β-Ga2O3 (C2/m) with 8.33% Hf occupancy of the Ga sublattice (N_Hf = 3.2×10²¹ cm⁻³), periodic array of neutral dopants, site beside 6 O, at the undoped r2SCAN lattice, no spin-orbit coupling / TASK on r2SCAN geometries (remark: not checked against measurements) / doped-to-undoped band velocity ratio at the Fermi surface, corrected for supercell band folding 0.94 / spectral weight of the band crossing E_F after unfolding 90 % / Hf band character at E_F 4.7 % / pre-doping band weight on the replaced atom at E_F 4.1 %
3C-SiC (F-43m) with Bi on 6.25% of the Si sites (3.0×10²¹ cm⁻³), periodic array of neutral dopants, at the undoped r2SCAN lattice, no spin-orbit coupling / r2SCAN (remark: not checked against measurements) / doped-to-undoped band velocity ratio at the Fermi surface, corrected for supercell band folding 0.97 / spectral weight of the band crossing E_F after unfolding 96 % / Bi band character at E_F 10 % / pre-doping band weight on the replaced atom at E_F 4.7 %
4H-SiC:In (P63mc, [In] = 1.0×10²¹ cm⁻³, 2.08% of C sites), periodic array of neutral dopants, site beside 4 Si (hexagonal), at the undoped r2SCAN lattice, site symmetry 3m, no spin-orbit coupling / TASK on r2SCAN geometries (remark: not checked against measurements; another form is close in energy, and other methods may prefer it) / band velocity relative to the undoped band's (corrected for the array's band folding, valence band, at the level that one hole per dopant would reach) 0.82 / percentage of spectral weight left in the unfolded valence band at the level reached if each dopant contributed one hole 78 % / share of the band on In (valence band, at the level that one hole per dopant would reach) 0.7 % / share of the band on the replaced atom before doping (valence band, at the level that one hole per dopant would reach) 1.6 %
3C polytype of SiC (F-43m) with indium substituting for 3.7% of the carbon at a dopant density of 1.8×10²¹ cm⁻³, periodic array of neutral dopants, at the undoped r2SCAN lattice, no spin-orbit coupling / HSE06 on r2SCAN geometries (remark: not checked against measurements) / band velocity relative to the undoped band's (corrected for the array's band folding, valence band, at the level that one hole per dopant would reach) 0.71 / percentage of spectral weight left in the unfolded valence band at the level reached if each dopant contributed one hole 68 % / share of the band on In (valence band, at the level that one hole per dopant would reach) 1.6 % / share of the band on the replaced atom before doping (valence band, at the level that one hole per dopant would reach) 2.7 %
Si (Fd-3m) with Te on 3.12% of the Si sites (1.5×10²¹ cm⁻³), periodic array of neutral dopants, at the undoped r2SCAN lattice, no spin-orbit coupling / LAK on r2SCAN geometries (remark: not checked against measurements; the mass is rough, as the band is strongly mixed) / doped-to-undoped band velocity ratio at the Fermi surface, corrected for supercell band folding 0.96
bulk InAs (F-43m) in which 3.12% of the arsenic sites are occupied by bismuth (impurity density 5.6×10²⁰ cm⁻³), periodic array of neutral dopants, at the undoped r2SCAN+rVV10 lattice, no spin-orbit coupling / r2SCAN (remark: not checked against measurements) / zone-folding-corrected conduction-band group velocity relative to the undoped band's, at the Fermi level that one electron per dopant would give 1.01 / Bloch spectral weight of the unfolded CB where E_F would lie if each dopant donated one electron 96 % / bismuth admixture in the conduction band at the level reached if each dopant gave one electron 1.1 % / projected weight of the undoped conduction band on the atom to be replaced, at the level one electron per dopant would reach 1.1 %
Zn-site-doped ZnO (P63mc, [Cd]/([Cd]+[Zn]) = 6.25%, N_Cd = 2.6×10²¹ cm⁻³), periodic array of neutral dopants, at the undoped r2SCAN lattice, no spin-orbit coupling / HSE06 on r2SCAN geometries (remark: not checked against measurements) / zone-folding-corrected conduction-band group velocity relative to the undoped band's, at the Fermi level that one electron per dopant would give 0.99 / Bloch spectral weight of the unfolded CB where E_F would lie if each dopant donated one electron 97 % / cadmium admixture in the conduction band at the level reached if each dopant gave one electron 6.7 % / projected weight of the undoped conduction band on the atom to be replaced, at the level one electron per dopant would reach 2.7 %
β-Ga2O3 (C2/m) with Si on 4.17% of the Ga sites (1.6×10²¹ cm⁻³), periodic array of neutral dopants, site beside 4 O, at the undoped r2SCAN lattice, site symmetry m, no spin-orbit coupling / r2SCAN (remark: not checked against measurements) / doped-to-undoped band velocity ratio at the Fermi surface, corrected for supercell band folding 0.99 / spectral weight of the band crossing E_F after unfolding 98 % / Si band character at E_F 0.8 % / pre-doping band weight on the replaced atom at E_F 2.0 %
In-doped Si3Ge (P-4m2, 0.694% of Si sites substituted, 2.5×10²⁰ cm⁻³), ordered alloy, periodic array of neutral dopants, site beside 2 Si and 2 Ge, at the undoped r2SCAN lattice, site symmetry mm2, no spin-orbit coupling / LAK on r2SCAN geometries (remark: not checked against measurements; another form is close in energy, and other methods may prefer it) / doped-to-undoped band velocity ratio at the Fermi surface, corrected for supercell band folding 0.92 / spectral weight of the band crossing E_F after unfolding 77 % / In band character at E_F 5.5 % / pre-doping band weight on the replaced atom at E_F 0.5 %
β-Ga2O3 (C2/m) with 4.17% La occupancy of the Ga sublattice (N_La = 1.6×10²¹ cm⁻³), periodic array of neutral dopants, site beside 6 O, at the undoped r2SCAN lattice, site symmetry m, no spin-orbit coupling / TASK on r2SCAN geometries (remark: not checked against measurements) / zone-folding-corrected conduction-band group velocity relative to the undoped band's, at the Fermi level that one electron per dopant would give 1.01 / Bloch spectral weight of the unfolded CB where E_F would lie if each dopant donated one electron 91 % / lanthanum admixture in the conduction band at the level reached if each dopant gave one electron 0.6 % / projected weight of the undoped conduction band on the atom to be replaced, at the level one electron per dopant would reach 2.1 %
3C polytype of SiC (F-43m) with tellurium substituting for 3.12% of the carbon at a dopant density of 1.5×10²¹ cm⁻³, periodic array of neutral dopants, at the undoped r2SCAN lattice, no spin-orbit coupling / r2SCAN (remark: not checked against measurements; the mass is rough, as the band is strongly mixed) / doped-to-undoped band velocity ratio at the Fermi surface, corrected for supercell band folding 0.99
germanium (space group Fd-3m) substitutionally doped with carbon to 2.0×10²⁰ atoms/cm³ (0.463 atomic percent), periodic array of neutral dopants, at the undoped r2SCAN lattice, no spin-orbit coupling, conduction band edge taken at L / r2SCAN (remark: not checked against measurements) / zone-folding-corrected conduction-band group velocity relative to the undoped band's, at the Fermi level that one electron per dopant would give 0.97 / Bloch spectral weight of the unfolded CB where E_F would lie if each dopant donated one electron 90 % / carbon admixture in the conduction band at the level reached if each dopant gave one electron 1.6 % / projected weight of the undoped conduction band on the atom to be replaced, at the level one electron per dopant would reach 0.5 %
bulk GaAs (F-43m) in which 3.7% of the arsenic sites are occupied by sulfur (impurity density 8.1×10²⁰ cm⁻³), periodic array of neutral dopants, at the undoped r2SCAN lattice, no spin-orbit coupling / LAK on r2SCAN geometries (remark: not checked against measurements) / doped-to-undoped band velocity ratio at the Fermi surface, corrected for supercell band folding 0.88 / spectral weight of the band crossing E_F after unfolding 84 % / S band character at E_F 6.0 % / pre-doping band weight on the replaced atom at E_F 1.4 %
silicon (space group Fd-3m) substitutionally doped with indium to 7.7×10²⁰ atoms/cm³ (1.56 atomic percent), periodic array of neutral dopants, at the undoped r2SCAN lattice, no spin-orbit coupling / r2SCAN (remark: not checked against measurements) / doped-to-undoped band velocity ratio at the Fermi surface, corrected for supercell band folding 0.96 / spectral weight of the band crossing E_F after unfolding 71 % / In band character at E_F 11 % / pre-doping band weight on the replaced atom at E_F 1.6 %
InGaZnO4 (R3m) with Sn on 25% of the In sites (3.1×10²¹ cm⁻³), crystal with Ga and Zn in separate layers, periodic array of neutral dopants, at the undoped r2SCAN lattice, no spin-orbit coupling / HSE06 on r2SCAN geometries (remark: not checked against measurements) / doped-to-undoped band velocity ratio at the Fermi surface, corrected for supercell band folding 1.05 / spectral weight of the band crossing E_F after unfolding 93 % / Sn band character at E_F 11 % / pre-doping band weight on the replaced atom at E_F 5.7 %
2H-WS2 (P63/mmc) with Nb on 3.12% of the W sites (5.7×10²⁰ cm⁻³), bulk layered crystal, periodic array of neutral dopants, at the undoped r2SCAN+rVV10 lattice, no spin-orbit coupling / LAK on r2SCAN+rVV10 geometries (remark: not checked against measurements) / doped-to-undoped band velocity ratio at the Fermi surface, corrected for supercell band folding 0.98 / spectral weight of the band crossing E_F after unfolding 86 % / Nb band character at E_F 5.7 % / pre-doping band weight on the replaced atom at E_F 2.1 %
bromine-doped 2H-MoSe2 (P63/mmc) at a doping level of 5.0×10²⁰ atoms/cm³ (1.56% Se-site substitution), bulk layered crystal, periodic array of neutral dopants, at the undoped r2SCAN+rVV10 lattice, no spin-orbit coupling / r2SCAN on r2SCAN+rVV10 geometries (remark: not checked against measurements; the mass is rough, as the band is strongly mixed) / doped-to-undoped band velocity ratio at the Fermi surface, corrected for supercell band folding 0.90
phosphorus-doped SnO2 (space group P42/mnm) with 6.25% of the tin substituted (1.7×10²¹ dopant atoms/cm³), periodic array of neutral dopants, at the undoped r2SCAN lattice, no spin-orbit coupling / HSE06 on r2SCAN geometries (remark: not checked against measurements) / doped-to-undoped band velocity ratio at the Fermi surface, corrected for supercell band folding 1.03 / spectral weight of the band crossing E_F after unfolding 94 % / P band character at E_F 3.3 % / pre-doping band weight on the replaced atom at E_F 3.3 %
3C polytype of SiC (F-43m) with arsenic substituting for 3.12% of the silicon at a dopant density of 1.5×10²¹ cm⁻³, periodic array of neutral dopants, at the undoped r2SCAN lattice, no spin-orbit coupling / r2SCAN (remark: not checked against measurements) / doped-to-undoped band velocity ratio at the Fermi surface, corrected for supercell band folding 0.99 / spectral weight of the band crossing E_F after unfolding 99 % / As band character at E_F 4.5 % / pre-doping band weight on the replaced atom at E_F 2.3 %
3C polytype of SiC (F-43m) with nitrogen substituting for 6.25% of the carbon at a dopant density of 3.0×10²¹ cm⁻³, periodic array of neutral dopants, at the undoped r2SCAN lattice, no spin-orbit coupling / HSE06 on r2SCAN geometries (remark: not checked against measurements) / doped-to-undoped band velocity ratio at the Fermi surface, corrected for supercell band folding 1.04 / spectral weight of the band crossing E_F after unfolding 95 % / N band character at E_F 3.4 % / pre-doping band weight on the replaced atom at E_F 1.5 %
GaAs (F-43m) with Si on 3.12% of the Ga sites (6.9×10²⁰ cm⁻³), periodic array of neutral dopants, at the undoped r2SCAN lattice, no spin-orbit coupling / LAK on r2SCAN geometries (remark: not checked against measurements) / doped-to-undoped band velocity ratio at the Fermi surface, corrected for supercell band folding 0.99 / spectral weight of the band crossing E_F after unfolding 80 % / Si band character at E_F 7.1 % / pre-doping band weight on the replaced atom at E_F 1.9 %
β-Ga2O3:Mo (C2/m, [Mo] = 6.3×10²⁰ cm⁻³, on 1.67% of Ga sites), periodic array of neutral dopants, site beside 6 O, at the undoped r2SCAN lattice, no spin-orbit coupling / LAK on r2SCAN geometries (remark: not checked against measurements) / zone-folding-corrected conduction-band group velocity relative to the undoped band's, at the Fermi level that one electron per dopant would give 0.99 / Bloch spectral weight of the unfolded CB where E_F would lie if each dopant donated one electron 98 % / molybdenum admixture in the conduction band at the level reached if each dopant gave one electron 0.4 % / projected weight of the undoped conduction band on the atom to be replaced, at the level one electron per dopant would reach 0.9 %
bulk SiGe (F-43m) in which 3.12% of the germanium sites are occupied by thallium (impurity density 7.3×10²⁰ cm⁻³), ordered alloy, periodic array of neutral dopants, at the undoped r2SCAN lattice, no spin-orbit coupling / TASK on r2SCAN geometries (remark: not checked against measurements) / doped-to-undoped band velocity ratio at the Fermi surface, corrected for supercell band folding 0.98 / spectral weight of the band crossing E_F after unfolding 77 % / Tl band character at E_F 8.7 % / pre-doping band weight on the replaced atom at E_F 1.9 %
diamond (Fd-3m) with N on 0.781% of the C sites (1.4×10²¹ cm⁻³), periodic array of neutral dopants, at the undoped r2SCAN lattice, site symmetry 3m, no spin-orbit coupling / TASK on r2SCAN geometries (remark: not checked against measurements) / zone-folding-corrected conduction-band group velocity relative to the undoped band's, at the Fermi level that one electron per dopant would give 0.99 / Bloch spectral weight of the unfolded CB where E_F would lie if each dopant donated one electron 79 % / nitrogen admixture in the conduction band at the level reached if each dopant gave one electron 2.7 % / projected weight of the undoped conduction band on the atom to be replaced, at the level one electron per dopant would reach 0.8 %
GaAs (F-43m) with Bi on 6.25% of the As sites (1.4×10²¹ cm⁻³), periodic array of neutral dopants, at the undoped r2SCAN lattice, no spin-orbit coupling / r2SCAN (remark: not checked against measurements) / zone-folding-corrected conduction-band group velocity relative to the undoped band's, at the Fermi level that one electron per dopant would give 1.02 / Bloch spectral weight of the unfolded CB where E_F would lie if each dopant donated one electron 95 % / bismuth admixture in the conduction band at the level reached if each dopant gave one electron 2.1 % / projected weight of the undoped conduction band on the atom to be replaced, at the level one electron per dopant would reach 2.4 %
germanium (space group Fd-3m) substitutionally doped with carbon to 6.8×10²⁰ atoms/cm³ (1.56 atomic percent), periodic array of neutral dopants, at the undoped r2SCAN lattice, no spin-orbit coupling, conduction band edge taken at L / r2SCAN (remark: not checked against measurements; the doped cell is a semimetal) / zone-folding-corrected conduction-band group velocity relative to the undoped band's, at the Fermi level that one electron per dopant would give 0.89 / Bloch spectral weight of the unfolded CB where E_F would lie if each dopant donated one electron 73 % / carbon admixture in the conduction band at the level reached if each dopant gave one electron 5.8 % / projected weight of the undoped conduction band on the atom to be replaced, at the level one electron per dopant would reach 1.6 %
c-Ge (Fd-3m) containing 1.4×10²¹ B atoms per cm³ on lattice sites (3.12 at.%), periodic array of neutral dopants, at the undoped r2SCAN lattice, no spin-orbit coupling, conduction band edge taken at L / HSE06 on r2SCAN geometries (remark: not checked against measurements) / doped-to-undoped band velocity ratio at the Fermi surface, corrected for supercell band folding 0.99 / spectral weight of the band crossing E_F after unfolding 98 % / B band character at E_F 2.3 % / pre-doping band weight on the replaced atom at E_F 3.1 %
β-Ga2O3 (C2/m) with 2.78% Cl occupancy of the O sublattice (N_Cl = 1.6×10²¹ cm⁻³), periodic array of neutral dopants, site beside 3 Ga (1 of them tetrahedral), at the undoped r2SCAN lattice, site symmetry m, no spin-orbit coupling / TASK on r2SCAN geometries (remark: not checked against measurements) / doped-to-undoped band velocity ratio at the Fermi surface, corrected for supercell band folding 0.99 / spectral weight of the band crossing E_F after unfolding 95 % / Cl band character at E_F 1.4 % / pre-doping band weight on the replaced atom at E_F 1.4 %
bulk InP (F-43m) in which 3.12% of the indium sites are occupied by silicon (impurity density 6.1×10²⁰ cm⁻³), periodic array of neutral dopants, at the undoped r2SCAN+rVV10 lattice, no spin-orbit coupling / TASK on r2SCAN geometries (remark: not checked against measurements; the band is ill-defined at some k-points) / doped-to-undoped band velocity ratio at the Fermi surface, corrected for supercell band folding 0.91 / spectral weight of the band crossing E_F after unfolding 90 % / Si band character at E_F 4.1 % / pre-doping band weight on the replaced atom at E_F 1.7 %
Zn-site-doped ZnO (P63mc, [Be]/([Be]+[Zn]) = 6.25%, N_Be = 2.6×10²¹ cm⁻³), periodic array of neutral dopants, at the undoped r2SCAN lattice, no spin-orbit coupling / r2SCAN (remark: not checked against measurements) / zone-folding-corrected conduction-band group velocity relative to the undoped band's, at the Fermi level that one electron per dopant would give 0.96 / Bloch spectral weight of the unfolded CB where E_F would lie if each dopant donated one electron 95 % / beryllium admixture in the conduction band at the level reached if each dopant gave one electron 1.1 % / projected weight of the undoped conduction band on the atom to be replaced, at the level one electron per dopant would reach 2.6 %
3C polytype of SiC (F-43m) with germanium substituting for 3.7% of the carbon at a dopant density of 1.8×10²¹ cm⁻³, periodic array of neutral dopants, at the undoped r2SCAN lattice, no spin-orbit coupling / HSE06 on r2SCAN geometries (remark: not checked against measurements) / zone-folding-corrected conduction-band group velocity relative to the undoped band's, at the Fermi level that one electron per dopant would give 1 / Bloch spectral weight of the unfolded CB where E_F would lie if each dopant donated one electron 94 % / germanium admixture in the conduction band at the level reached if each dopant gave one electron 3.4 % / projected weight of the undoped conduction band on the atom to be replaced, at the level one electron per dopant would reach 1.2 %
β-Ga2O3 (C2/m) with 8.33% B occupancy of the Ga sublattice (N_B = 3.2×10²¹ cm⁻³), periodic array of neutral dopants, site beside 4 O, at the undoped r2SCAN lattice, no spin-orbit coupling / TASK on r2SCAN geometries (remark: not checked against measurements) / zone-folding-corrected conduction-band group velocity relative to the undoped band's, at the Fermi level that one electron per dopant would give 0.97 / Bloch spectral weight of the unfolded CB where E_F would lie if each dopant donated one electron 88 % / boron admixture in the conduction band at the level reached if each dopant gave one electron 0.9 % / projected weight of the undoped conduction band on the atom to be replaced, at the level one electron per dopant would reach 4.0 %